Calculated properties

Crystal  Case  Functional  Remark  Result
Si(111), with one H on each top Si atom, then modified (added H: 10.4 per nm²)  recoil ejection of SiH2 from the surface, kick along the outward normal to the group SiH2 as a whole, which has 2 Si-Si bonds to the surface and whose Si lies 1.48 Å below the highest atom, 1.15 nm² cell at 0 K  r2SCAN+rVV10 on r2SCAN geometries  the same calculation in r2SCAN missed its lab check on differences between elements' cohesive energies  frozen-geometry removal energy E_rem of neutral SiH2 5.50 eV
bare α-quartz SiO2(0001), closed by siloxane bridges  recoil ejection of O from the surface, kick 25° from the outward normal at a random open azimuth to the O atom, which has 2 O-Si bonds to the surface and is outermost, 1.44 nm² cell at 0 K  PBEsol on r2SCAN geometries  not checked against measurements  frozen-geometry removal energy E_rem of neutral O 9.23 eV
β-Si3N4(0001) with 6.0 Cl and 6.0 NH per nm²  recoil ejection of NH from the surface, 1.50 nm² cell, 0 K, initial velocity along the outward normal given to the whole NH unit, which is anchored by 2 N-Si bonds and whose N sits 1.88 Å below the top atom  HSE06 on r2SCAN geometries  not checked against measurements  frozen-geometry removal energy E_rem of neutral NH 7.36 eV
bare Si0.5Ge0.5(100), with buckled dimers (p(2×2))  recoil ejection of Ge from the surface, kick 50° from the outward normal at a random open azimuth to the Ge atom, which has 2 Ge-Ge and 1 Ge-Si bonds to the surface and is outermost, 1.22 nm² cell at 0 K  r2SCAN  not checked against measurements  frozen-geometry removal energy E_rem of neutral Ge 5.47 eV